DFT results

Crystal  Case  Functional  Remark  Electric quadrupole coupling constant C_Q of the O-17 nucleus [MHz]
melt-quenched amorphous InGaZnO$_{4}$ (quench rate 3 K/ps)  O atom (bonded to 1 Ga and 2 Zn; 1.76 Å from the defect) at interstitial H (charge -1; as a hydroxyl; nearest metals Zn at 2.2 Å, In at 2.6 Å, Ga at 2.6 Å, In at 2.7 Å and In at 2.8 Å)  HSE06 on r2SCAN geometries  such values missed their lab check; a learned potential made the glass; metals trap two of the electrons, and in HSE06 such forms are almost never as stable as charge +1; includes a lasting rearrangement of the glass  5.09